- SrPd2P2 (I4/mmm), r2SCAN structure: PBEsol G/A (ballistic) across (001) 0.644 ×10¹⁵ S/m², G/A (ballistic) across (100) 0.481 ×10¹⁵ S/m², G/A (ballistic) across (110) 0.487 ×10¹⁵ S/m², G/A (ballistic) across (101) 0.517 ×10¹⁵ S/m², G/A (ballistic) across (111) 0.501 ×10¹⁵ S/m²
- YPd2Ga (Pnma), r2SCAN structure, axes c < b < a: r2SCAN + SOC G/A (ballistic) across (111) 0.440 ×10¹⁵ S/m²
- α-ZrSi, r2SCAN structure, axes b < c < a: LAK G/A (ballistic) across (001) 0.224 ×10¹⁵ S/m², G/A (ballistic) across (100) 0.239 ×10¹⁵ S/m², G/A (ballistic) across (010) 0.246 ×10¹⁵ S/m², G/A (ballistic) across (110) 0.241 ×10¹⁵ S/m², G/A (ballistic) across (101) 0.236 ×10¹⁵ S/m², G/A (ballistic) across (011) 0.244 ×10¹⁵ S/m²
- Cu3Au-type Pt3In, r2SCAN structure: r2SCAN + SOC G/A (ballistic) across (001) 0.615 ×10¹⁵ S/m², G/A (ballistic) across (110) 0.614 ×10¹⁵ S/m², G/A (ballistic) across (111) 0.626 ×10¹⁵ S/m²